DFT results

At the DFT-r2SCAN level, the (001) facet of tetragonal TaNb₂C₃ [I4/mmm, #139] (20.2 Å thin film) (remark: doubtful: it includes the strain energy of another functional's geometry) shows a surface energy per unit area of 1.52 J/m^2.

At the SevenNet-l3i5 (machine-learned potential) level, the (11-20) facet of trigonal MgZn₂Se₃ [P3m1, #156] (8.1 Å thin film) shows a surface energy per unit area of 0.38 J/m^2.

At the SevenNet-0 (machine-learned potential) level, the (10-10) facet of hexagonal HfMnGe [P-62m, #189] (5.7 Å thin film) shows a surface energy per unit area of 2.04 J/m^2.

At the DFT-PBE level, the (11-20) facet of delta-tungsten mononitride (5.7 Å thin film) shows a surface energy per unit area of 1.64 J/m^2.

At the PET-OMAD-S (machine-learned potential) level, the (001) facet of cubic BaPtAs [P2₁3, #198] (6.7 Å thin film) shows a surface energy per unit area of 0.72 J/m^2.

According to MACE-MPA-0 (machine-learned potential), the (100) surface of HInO2 [Pmn21] (9.9 Å film) has a surface energy per unit area of 1.13 J/m^2.

At the MACE-MPA-0 (machine-learned potential) level, the (100) facet of monoclinic niobium diarsenide [C2/m, #12] (16.2 Å thin film) shows a surface energy per unit area of 1.41 J/m^2.

According to PET-MAD-S 1.6+D3(BJ) (machine-learned potential), the (111) facet of antifluorite lithium telluride (7.4 Å thin film) has a surface energy per unit area of 0.39 J/m^2.

According to DFT-r2SCAN, the (010) facet of orthorhombic TaNbN₂ [Pmm2, #25] (10.3 Å thin film) has a surface energy per unit area of 3.31 J/m^2.

According to DFT-PBEsol, the (110) facet of orthorhombic Si₃C [Imm2, #44] (9.7 Å thin film) has a surface energy per unit area of 1.53 J/m^2.

According to DFT-PBEsol, the (11-20) facet of rhombohedral PbSiGe₂ [R3m, #160] (4.2 Å thin film) has a surface energy per unit area of 0.64 J/m^2.

According to SevenNet-0 (machine-learned potential), the (11-20) facet of trigonal Mg₂ZnO₃ [P-3m1, #164] (4.5 Å thin film) has a surface energy per unit area of 2.06 J/m^2.

According to DFT (LDA), the (110) surface of PbGeSSe [Pmn21] (7.6 Å film) (remark: doubtful: it includes the strain energy of another functional's geometry) has a surface energy per unit area of 0.46 J/m^2.

At the SCAN level, the (010) facet of monoclinic MgZn₂S₃ [Cm, #8] (5.7 Å thin film) (remark: doubtful: it includes the strain energy of another functional's geometry) shows a surface energy per unit area of 0.66 J/m^2.

According to SevenNet-l3i5 (machine-learned potential), the (001) facet of alabandite (manganese(II) sulfide) (20.4 Å thin film) (remark: not the ground state) has a surface energy per unit area of 0.22 J/m^2.

At the DFT-PBE level, the (100) facet of monoclinic Ni₂GeSi [P2₁, #4] (4.7 Å thin film) shows a surface energy per unit area of 0.66 J/m^2.

At the DFT-PBE level, the (0001) surface of TaGeSi [P3212] (11.1 Å film) (remark: doubtful: it includes the strain energy of another functional's geometry) shows a surface energy per unit area of 2.01 J/m^2.

According to PBEsol+D3(BJ), the (0001) facet of rhombohedral lanthanum oxyfluoride (20.1 Å thin film) has a surface energy per unit area of 1.31 J/m^2.

According to r2SCAN+rVV10, the (110) facet of cubic Cu₄OSe [P-43m, #215] (9.9 Å thin film) has a surface energy per unit area of 0.45 J/m^2.

At the DFT (LDA) level, the (111) facet of L12 PtNi₃ (6.2 Å thin film) (remark: doubtful: it includes the strain energy of another functional's geometry) shows a surface energy per unit area of 2.59 J/m^2.

At the PET-MAD-S 1.6 (machine-learned potential) level, the (11-20) facet of trigonal MgZn₃O₄ [P3m1, #156] (4.9 Å thin film) shows a surface energy per unit area of 1.30 J/m^2.

At the RPBE+D3 level, the (100) facet of tetragonal lithium tetraselenophosphate [I-42m, #121] (8.9 Å thin film) (remark: doubtful: it includes the strain energy of another functional's geometry) shows a surface energy per unit area of 0.52 J/m^2.

At the PW91 level, the (110) facet of tetragonal SiGeC₂ [P4/mmm, #123] (8.5 Å thin film) (remark: doubtful: it includes the strain energy of another functional's geometry) shows a surface energy per unit area of 0.71 J/m^2.

At the RPBE level, the (0001) facet of hexagonal silver arsenide [P6₃/mmc, #194] (7.2 Å thin film) (remark: doubtful: it includes the strain energy of another functional's geometry) shows a surface energy per unit area of 0.43 J/m^2.

At the DFT-r2SCAN level, the (11-20) surface of InAlO3 [R3c] (10.4 Å film) shows a surface energy per unit area of 1.52 J/m^2.

According to MACE-MPA-0 (machine-learned potential), the (110) facet of R-niobium(V) oxide (11.0 Å thin film) has a surface energy per unit area of 0.63 J/m^2.

At the DFT-PBEsol level, the (100) facet of orthorhombic MgHgZnTe₃ [Imm2, #44] (4.5 Å thin film) shows a surface energy per unit area of 0.24 J/m^2.

At the DFT-r2SCAN level, the (10-10) facet of omega-phase titanium (5.1 Å thin film) shows a surface energy per unit area of 2.37 J/m^2. As measured, Ti (phase not stated) has a mean surface energy of 1.7 J/m² (high temperature, printed temperature unit doubtful).

According to MACE-MPA-0 (machine-learned potential), the (11-20) facet of trigonal Cd₂ZnTe₃ [P3m1, #156] (6.7 Å thin film) has a surface energy per unit area of 0.17 J/m^2.

At the SevenNet-0 (machine-learned potential) level, the (001) facet of orthorhombic MgGeO₂ [Pnma, #62] (15.1 Å thin film) shows a surface energy per unit area of 0.34 J/m^2.

At the DFT (LDA) level, the (11-20) facet of rhombohedral Mg₄AlSb [R-3m, #166] (9.4 Å thin film) (remark: doubtful: it includes the strain energy of another functional's geometry) shows a surface energy per unit area of 0.68 J/m^2.

At the DFT-PBE level, the (010) facet of monoclinic Li₄Cl₃Br [C2/m, #12] (5.5 Å thin film) (remark: doubtful: it includes the strain energy of another functional's geometry) shows a surface energy per unit area of 0.37 J/m^2.